{"compound": "LiAg3TiS4", "space_group": "P-43m", "method": "PBEsol+U", "mean electronic relative permittivity": 6.064, "long-wavelength refractive index (mean over directions)": 2.463, "birefringence (extraordinary less ordinary index)": 0.000}
{"compound": "Ag1 S2 Sc1", "space_group": "P-3m1", "method": "PBEsol", "remark": "doubtful", "mean electronic relative permittivity": 12.17, "long-wavelength refractive index (mean over directions)": 3.489}
{"compound": "Si2Se2SO", "space_group": "C2", "method": "r2SCAN", "mean electronic relative permittivity": 4.572, "long-wavelength refractive index (mean over directions)": 2.138}
{"compound": "Al3 As1 Cd3 Sb2 Se3", "space_group": "Cm", "method": "r2SCAN", "remark": "doubtful", "mean electronic relative permittivity": 7.981, "long-wavelength refractive index (mean over directions)": 2.825}
{"compound": "F4 In1 K1 Tl2", "space_group": "Pm", "method": "r2SCAN", "mean electronic relative permittivity": 3.886, "long-wavelength refractive index (mean over directions)": 1.971}
{"compound": "Ba1 Cl1 P1 Sr1", "space_group": "R3m", "method": "PBEsol", "remark": "doubtful", "mean electronic relative permittivity": 5.780, "mean lattice thermal conductivity at 300 K [W/(m K)]": 1.625, "lattice thermal conductivity across the c axis at 300 K [W/(m K)]": 2.038, "lattice thermal conductivity along the c axis at 300 K [W/(m K)]": 0.801, "mean lattice thermal conductivity at 300 K with a single isotope of each element [W/(m K)]": 1.633, "long-wavelength refractive index (mean over directions)": 2.404}
{"compound": "Al2 As1 Ga1 In1 P3", "space_group": "Cm", "method": "r2SCAN", "mean electronic relative permittivity": 8.702, "long-wavelength refractive index (mean over directions)": 2.950}
{"compound": "As1 Sb1 Sc2 Se6", "space_group": "Pm", "method": "PBEsol", "remark": "doubtful", "mean electronic relative permittivity": 14.58, "long-wavelength refractive index (mean over directions)": 3.818}
{"compound": "gallium sesquioxide", "space_group": "Pnma", "method": "r2SCAN", "remark": "doubtful: the cells may differ in a second way, such as a distortion that only some of them made, so their differences needn't come from the stated change", "mean electronic relative permittivity": 3.550, "experiment": "Ga2O3 (β, C2/m): electronic permittivity = 3.57"}
{"compound": "Al2 Mg1 Se4", "space_group": "P-42m", "method": "EV93", "mean electronic relative permittivity": 5.045, "long-wavelength refractive index (mean over directions)": 2.246, "birefringence (extraordinary less ordinary index)": -0.087}
{"compound": "Ag2 Au1 F6 Na3", "space_group": "C2/m", "method": "r2SCAN+D3(BJ)-ATM", "mean electronic relative permittivity": 3.215, "long-wavelength refractive index (mean over directions)": 1.793}
{"compound": "magnesium selenide", "space_group": "Cm", "method": "r2SCAN", "mean electronic relative permittivity": 4.237, "long-wavelength refractive index (mean over directions)": 2.058, "experiment": "MgSe (phase not stated): refractive index = 2.42 (at 589 nm); MgSe (rock salt, Fm-3m): electronic permittivity = 5.9"}
{"compound": "HgTl2Cl2", "space_group": "I4/mmm", "method": "r2SCAN", "mean electronic relative permittivity": 4.089, "long-wavelength refractive index (mean over directions)": 2.022}
{"compound": "F6 Sr1 Te1", "space_group": "Fm-3m", "method": "PBEsol", "mean electronic relative permittivity": 2.136, "long-wavelength refractive index (mean over directions)": 1.461, "birefringence (extraordinary less ordinary index)": 0.000}
{"compound": "As1 Bi1 Ca2 K2", "space_group": "P4mm", "method": "r2SCAN", "mean electronic relative permittivity": 5.724, "long-wavelength refractive index (mean over directions)": 2.393}
{"compound": "Ag2 Be1 Ge1 S4", "space_group": "I-42m", "method": "PBEsol", "remark": "doubtful", "mean electronic relative permittivity": 8.027, "long-wavelength refractive index (mean over directions)": 2.833}